Computed values

| compound | case | method | remark | result |
|---|---|---|---|---|
| amorphous TiO2 with 4.1 OH per 100 Å² of surface | tricarbonyl(trimethylenemethane)ruthenium adsorbed on a full inhibitor layer of bis(dimethylamino)dimethylsilane (bound by SiMe2(NMe2)2 + H* → SiC4H12N* + C2H7N; 2.0 per nm²), less one molecule per cell,, 10 Pa gas pressure, 1.46 nm² cell | transition-state theory on ωB97M-V//r2SCAN+rVV10 | not checked against measurements; one patch of a glass that a learned potential made; with estimated vibrations | log10 of the equilibrium fractional coverage by the intact molecule at 250 °C, ignoring reactions -6.1 |
| amorphous Al2O3 with 7.2 OH per nm² | MoOCl4 adsorbed on a full inhibitor layer of acetylacetone (enol) (bound by Hacac + OH* → C5H7O2* + H2O; 3.6 per nm²), 1.11 nm² cell, gas at 10 Pa | transition-state theory on HSE06-D3(BJ)//r2SCAN+rVV10 | not checked against measurements; one patch of a glass that a learned potential made; the adsorbed precursor is ionized, so this holds only at about one per cell; the slab has a lower form; with estimated vibrations | log10 of the equilibrium fractional coverage by the intact molecule at 400 °C, ignoring reactions -5.9 |
| amorphous SiO2 with 4.1 OH per 100 Å² of surface | (cyclopentadienyl)tris(dimethylamido)hafnium adsorbed on a full inhibitor layer of pivalic acid (bound by tBuCOOH + OH* → C5H9O2* + H2O; 2.8 per nm²), 10 Pa gas pressure, 1.45 nm² cell | transition-state theory on r2SCAN+rVV10 | not checked against measurements; one patch of a glass that a learned potential made; the slab has a lower form; with estimated vibrations | log10 of the equilibrium fractional coverage by the intact molecule at 250 °C, ignoring reactions -7.5 |
| amorphous HfO2 with 6.7 OH per nm² | (1,3-cyclohexadiene)(p-cymene)ruthenium adsorbed, 1.19 nm² cell, gas at 10 Pa | transition-state theory on rev-vdW-DF2//r2SCAN+rVV10 | not checked against measurements; one patch of a glass that a learned potential made | log10 of the equilibrium fractional coverage by the intact molecule at 250 °C, ignoring reactions -4.3 |
| bare (100) face of TiN | (2,4-dimethylpentadienyl)(ethylcyclopentadienyl)ruthenium adsorbed on a full inhibitor layer of acetylacetone (enol) (bound by Hacac → C5H7O2* + ½ H2; 3.4 per nm²), 10 Pa gas pressure, 1.78 nm² cell | transition-state theory on rev-vdW-DF2//r2SCAN+rVV10 | not checked against measurements; its electronic state is in doubt; with estimated vibrations | log10 of the equilibrium fractional coverage by the intact molecule at 250 °C, ignoring reactions -10.9 |
| amorphous Ta2O5 with 4.7 OH per 100 Å² of surface | tricarbonyl(trimethylenemethane)ruthenium adsorbed on a full inhibitor layer of trimethoxy(propyl)silane (bound by Si(nPr)(OMe)3 + H* → SiC5H13O2* + CH4O; 1.6 per nm²), 10 Pa gas pressure, 1.27 nm² cell | transition-state theory on optB88-vdW//r2SCAN+rVV10 | not checked against measurements; one patch of a glass that a learned potential made; the slab has a lower form; with estimated vibrations | log10 of the equilibrium fractional coverage by the intact molecule at 250 °C, ignoring reactions -5.9 |
| bare Cu(111) slab | H2 adsorbed on a full inhibitor layer of HCOOH (bound by HCOOH → CHO2* + ½ H2; 6.7 per nm²), 10 Pa gas pressure, 1.48 nm² cell | transition-state theory on r2SCAN+rVV10 | this method missed its lab check on layers' densities and losses | log10 of the equilibrium fractional coverage by the intact molecule at 250 °C, ignoring reactions -8.1 |
| amorphous MoO3 with 4.1 × 10¹⁴ OH/cm² (model of Mo native oxide) | HfCl4 adsorbed on a full inhibitor layer of acetic acid (bound by AcOH + OH* → C2H3O2* + H2O; 4.1 per nm²), less one molecule per cell,, 10 Pa gas pressure, 1.46 nm² cell | transition-state theory on optB88-vdW//r2SCAN+rVV10 | not checked against measurements; a better pose may have been missed; a structure isn't fully relaxed; one patch of a glass that a learned potential made; the reference layer relaxed to a lower form; with estimated vibrations | log10 of the equilibrium fractional coverage by the intact molecule at 250 °C, ignoring reactions -3.4 |
| bare W(110) | MoCl5 adsorbed on a full inhibitor layer of acetylacetone (enol) (bound by Hacac → C5H7O2* + ½ H2; 2.7 per nm²), less one molecule per cell,, 1.48 nm² cell, gas at 10 Pa | transition-state theory on optB88-vdW//r2SCAN+rVV10 | not checked against measurements; with estimated vibrations | log10 of the equilibrium fractional coverage by the intact molecule at 400 °C, ignoring reactions 0.0 |
| hydroxylated m-ZrO2(-111) with 4.5 bridging OH/nm² | tetrakis(dimethylamido)hafnium adsorbed, 10 Pa gas pressure, 1.33 nm² cell | transition-state theory on ωB97M-V//r2SCAN+rVV10 | not checked against measurements; includes a rearrangement of the surface | log10 of the equilibrium fractional coverage by the intact molecule at 250 °C, ignoring reactions 0.0 |
| bare Mo(110) slab | MoCl5 adsorbed on a full inhibitor layer of tris(dimethylamino)(methyl)silane (bound by SiMe(NMe2)3 → SiC5H15N2* + C2H6N*; 1.3 per nm²), less one molecule per cell,, 10 Pa gas pressure, 1.54 nm² cell | transition-state theory on optB88-vdW//r2SCAN+rVV10 | not checked against measurements; its electronic state is in doubt; with estimated vibrations | log10 of the equilibrium fractional coverage by the intact molecule at 400 °C, ignoring reactions 0.0 |
| bare Ru(0001) slab | tricarbonyl(2,3-dimethylbutadiene)ruthenium adsorbed on a full inhibitor layer of 3-hexyne (bound by hexyne → C6H9* + ½ H2; 3.2 per nm²), less one molecule per cell,, 10 Pa gas pressure, 1.57 nm² cell | transition-state theory on rev-vdW-DF2//r2SCAN+rVV10 | not checked against measurements; the adsorbed precursor has a lower state, perhaps behind a barrier; with estimated vibrations | log10 of the equilibrium fractional coverage by the intact molecule at 250 °C, ignoring reactions -11.0 |